We ran transition-state theory on optB88-vdW//r2SCAN+rVV10 on the reaction acetone → acetone* (bound by its C and its O) on amorphous Al2O3 surface bearing 7.2 OH groups per nm² (1.11 nm² cell, gas at 10 Pa) (remark: r2SCAN+rVV10 missed its lab check on sticking probabilities; a lower path may exist; one patch of a glass that a learned potential made; the slab has a lower form) and found that its log10 of the backward rate constant (s⁻¹) at 250 °C is 6.8. We ran transition-state theory on rev-vdW-DF2//r2SCAN+rVV10 on the reaction HfI4 → HfI3* + I* at a full inhibitor layer of aniline (bound by aniline → C6H6N* + ½ H2; 1.9 per nm²) on bare Ru(0001) (1.57 nm² cell, gas at 10 Pa) (remark: not checked against measurements; an unconfirmed saddle; the inhibitors move aside, over an unknown barrier; with estimated vibrations) and found that its log10 of the backward rate constant (s⁻¹) at 250 °C is 11.9 and its log10 of the fraction of impinging molecules that react at 250 °C is 0.0. We ran transition-state theory on r2SCAN+rVV10 on the reaction MoCl5 → MoCl4* + Cl* at a full inhibitor layer of butyl(dimethylamino)dimethylsilane (bound by SiMe2(nBu)(NMe2) → SiC8H20N* + ½ H2; 2.0 per nm²), less one molecule per cell, on bare W(110) slab (1.48 nm² cell, gas at 10 Pa) (remark: not checked against measurements; from a constrained structure, not a true saddle; other bonds change too; with estimated vibrations) and found that its log10 of the backward rate constant (s⁻¹) at 400 °C is 7.7. We ran transition-state theory on optB88-vdW//r2SCAN+rVV10 on the reaction MoOCl4 → MoOCl3* + Cl* at a full inhibitor layer of butanethiol (bound by BuSH → C4H9S* + ½ H2; 5.6 per nm²), less one molecule per cell, on clean TiN(100) (1.78 nm² cell, gas at 10 Pa) (remark: not checked against measurements; from a constrained structure, not a true saddle; other bonds change too; the inhibitors move aside, over an unknown barrier; the reference layer relaxed to a lower form; the top may be a constrained point on the way into the layer; with estimated vibrations) and found that its log10 of the backward rate constant (s⁻¹) at 400 °C is 8.5. When the reaction C6H17N2Si* + H2 → SiMe2(NMe2)2 + H* at a full inhibitor layer of bis(dimethylamino)dimethylsilane (bound by SiMe2(NMe2)2 → SiC6H17N2* + ½ H2; 2.0 per nm²) on bare Mo(110) (1.54 nm² cell, gas at 10 Pa) is calculated with transition-state theory on rev-vdW-DF2//r2SCAN+rVV10 (remark: r2SCAN+rVV10 missed its lab check on layers' densities and losses; a barrierless path may exist; a higher saddle may lie on the way), the log10 of the backward rate constant (s⁻¹) at 250 °C is 10.8 and the log10 of the fraction of impinging molecules that react at 250 °C is -2.7. When the reaction N-H* + Mo(NMe2)4 → N-Mo(NMe2)3* + HNMe2 (Mo(NMe2)4 = tetrakis(dimethylamido)molybdenum) on amorphous Si3N4 film surface with NH2 and NH site densities of 4.3 and 4.3 nm⁻², respectively (1.16 nm² cell, gas at 10 Pa) is calculated with transition-state theory on HSE06-D3(BJ)//r2SCAN+rVV10 (remark: r2SCAN+rVV10 missed its lab check on sticking probabilities; a structure isn't fully relaxed; its edge-sharing tetrahedra may be unusually reactive; one patch of a glass that a learned potential made; the slab has a lower form), the log10 of the backward rate constant (s⁻¹) at 250 °C is 12.1. When the reaction O-H* + Hf(NMe2)4 → O-Hf(NMe2)3* + HNMe2 (Hf(NMe2)4 = tetrakis(dimethylamido)hafnium) at a full inhibitor layer of butylphosphonic acid (bound by BuPO3H2 + OH* → PC4H10O3* + H2O; 3.3 per nm²), less one molecule per cell, on amorphous HfO2 with 6.7 OH per nm² (1.19 nm² cell, gas at 10 Pa) is calculated with transition-state theory on rev-vdW-DF2//r2SCAN+rVV10 (remark: not checked against measurements; one patch of a glass that a learned potential made; other bonds change too; with estimated vibrations), the log10 of the backward rate constant (s⁻¹) at 250 °C is -0.1. We ran transition-state theory on optB88-vdW//r2SCAN+rVV10 on the reaction [C5H7O2]* + HfI4 → I* + [C5H7O2]HfI3* at a full inhibitor layer of acetylacetone (enol) (bound by Hacac → C5H7O2* + ½ H2; 2.7 per nm²) on bare Cu(111) slab (1.48 nm² cell, gas at 10 Pa) (remark: not checked against measurements; a product has no bond to the surface, and might desorb; from a constrained structure, not a true saddle; the top may be a constrained point on the way into the layer; with estimated vibrations) and found that its log10 of the backward rate constant (s⁻¹) at 250 °C is -14.8.